Simulation summary

## Si(100)-(2×1):H with one H per dimer atom versus amorphous SiO2 with 4.1 OH nm⁻², initial uptake of TiBr4 with no inhibitor, precursor pressure of 10 Pa
transition-state theory on r2SCAN+rVV10 (no better than guessing on published processes) results
remark: this method missed its lab check on sticking probabilities; first steps on ideal surfaces, not a film's selectivity; one patch of a glass that a learned potential made; the limits are for a further step that takes 1 s or no time; the reference surface relaxed to a lower form; the slab has a lower form; this approach missed its lab check on selectivity; uptake on SiO2 is rough
decadic logarithm of the rate of uptake on H-terminated Si normalised to that on SiO2 (lower bound, 250 °C): -14.5
decadic logarithm of the rate of uptake on H-terminated Si normalised to that on SiO2 (lower bound, 400 °C): -11.2
decadic logarithm of the rate of uptake on H-terminated Si normalised to that on SiO2 (lower bound, 550 °C): -9.1
upper bound on log10 of the ratio of the uptake rate on H-terminated Si to that on SiO2 at 250 °C: -9.1
upper bound on log10 of the ratio of the uptake rate on H-terminated Si to that on SiO2 at 400 °C: -7.0
upper bound on log10 of the ratio of the uptake rate on H-terminated Si to that on SiO2 at 550 °C: -5.6